DFT results

Compound, System, Theory, Remark, Al-O bond length (min) [Å], Longest Al–O bond length [Å], Bond length between surface Al and adsorbate N [Å]
amorphous Al2O3 with 7.2 OH groups/nm², "surface Al atom (bonded to 4 O, and to N of the adsorbate; 1.7 Å below the adsorbate-free surface's top heavy atom) beside intact adsorbed SiH2(NEt2)2, 0.45 nm⁻² coverage", r2SCAN+rVV10, "one small patch, and a learned potential made the glass; the surface is metastable, as it has a lower form", 1.83, 1.98, 2.10